compound, system, method, remark, quadrupole coupling C_Q of ²H [MHz], field-gradient asymmetry η
amorphous Ga-Zn-O with Ga:Zn = 1:5, "H atom (of a hydroxyl; nearest O at 0.994 and 1.74 Å; its O has Zn at 2.00 Å (which has 4 O), Zn at 2.00 Å (4 O), Zn at 2.20 Å (3 O)) at interstitial H (charge -1; as a hydroxyl; nearest metals Zn at 2.3 Å, Zn at 2.3 Å, Zn at 2.4 Å, Zn at 2.6 Å and Zn at 2.9 Å)", HSE06 on r²SCAN geometries, "such values missed their lab check, which had only other elements; a learned potential made the glass; it may ionize in a larger cell; metals trap two of the electrons, and in HSE06 such forms are almost never as stable as charge +1; includes a lasting rearrangement of the glass", 0.207, 0.03